Calculated properties

Cu1 Pd1 S2 (Pmna, orthorhombic) | r2SCAN meta-GGA | net magnetic moment μ: 0.00 μB per atom
Ca7 O19 W4 (C2/m, monoclinic) | r2SCAN meta-GGA | net magnetic moment μ: 0.00 μB per atom
Gd3InN (Pm-3m) | r2SCAN meta-GGA | net magnetic moment μ: 4.38 μB per atom
As1 Ca2 N1 Zn1 (P4/mmm, tetragonal) | r2SCAN meta-GGA | net magnetic moment μ: 0.00 μB per atom
MnSiB (P21/m) | r2SCAN meta-GGA (remark: the magnetic order is undecided) | net magnetic moment μ: 0.00 μB per atom
KBaPSe4 (Pnma) | r²SCAN+rVV10 | net magnetic moment μ: 0.00 μB per atom
B3 Hf1 Mn1 (Cmcm, orthorhombic) | r2SCAN meta-GGA | net magnetic moment μ: 0.00 μB per atom
CoNi3Si4 (Pm) | DFT (PBEsol) | net magnetic moment μ: 0.00 μB per atom
Ge3Te2Se (P3m1) | r²SCAN+rVV10 | net magnetic moment μ: 0.00 μB per atom
O9 Sc1 Ta3 (C2/c, monoclinic) | r2SCAN meta-GGA | net magnetic moment μ: 0.00 μB per atom
Cu4 Ge4 La3 (Immm, orthorhombic) | r2SCAN meta-GGA | net magnetic moment μ: 0.00 μB per atom
Mn3WSe6 (R3) | r2SCAN meta-GGA | net magnetic moment μ: 0.50 μB per atom